DFT results

Ti15WO32 [Fmmm] by r2SCANh => density 4.71 g/cm³, energy above competing phases 24 meV/atom
monoclinic YTi₃O₆ [#12], treated as non-magnetic by r²SCAN => density 4.49 g/cm³, cohesive energy 6.80 eV/atom, states at Fermi level 0.364 per eV per atom
orthorhombic Ta₁₅CuB₁₆ [#25], treated as non-magnetic by r²SCAN => density 13.74 g/cm³, cohesive energy 7.72 eV/atom, states at Fermi level 0.273 per eV per atom
monoclinic CsZr₃Se₆ [#12] by r²SCAN => density 4.34 g/cm³, energy above competing phases -11 meV/atom, cohesive energy 4.95 eV/atom, states at Fermi level 0.38 per eV per atom